Calculated properties

Compound	Symmetry	System	Method	Remark	Result
α-aluminium oxide	-	point defect Tc$_\text{Al}$, charge +2, spin 1, about C1 symmetry, nucleus: O with 1 Tc at 1.85 Å and 3 Al at 1.90 to 2.12 Å, 1.85 Å from the atom with the most spin	r2SCAN on HSE06 geometries	-	nuclear quadrupole coupling constant of ¹⁷O -2.51 MHz; spin density integrated over the atom's Voronoi cell 0.061 electrons
cubic magnesia (MgO)	Fm$\bar{3}$m, no. 225	(Na$_\text{Mg}$ + Li$_\text{Mg}$) complex, charge 0, spin 1, about C2v symmetry, nucleus: O with 4 Mg at 2.03 to 2.15 Å and 1 Na at 2.27 Å, with the most spin, mean of 2 alike	r2SCAN on HSE06 geometries	HSE06, which gave the structure, may spread the hole too far	nuclear quadrupole coupling constant of ¹⁷O -10.7 MHz; spin density integrated over the atom's Voronoi cell 0.552 electrons
monoclinic HfO2	P21/c	In on Hf's site next to Ta on Hf's site, charge +1, spin 1/2, about C1 symmetry, nucleus: O with 3 Hf at 2.04 to 2.19 Å, 2.7 Å from the atom with the most spin	r2SCAN on HSE06 geometries	the sign means little, as η is near 1	nuclear quadrupole coupling constant of ¹⁷O -1.77 MHz
tetragonal hafnium orthosilicate (HfSiO$_{4}$)	I4$_{1}$/amd, no. 141	(V$_\text{Hf}$ + P$_\text{Si}$) complex, charge 0, spin 1/2, about C1 symmetry, nucleus: O with 1 Si at 1.61 Å and 2 Hf at 2.12 to 2.28 Å, 2.75 Å from the atom with the most spin	r2SCAN on HSE06 geometries	this charge is never the stable one	nuclear quadrupole coupling constant of ¹⁷O -2.57 MHz; spin density integrated over the atom's Voronoi cell 0.028 electrons